{"compound": "half-Heusler BiNiY", "space_group": "F-43m", "method": "GGA-PBEsol", "volume [Å³ per atom]": 21.7}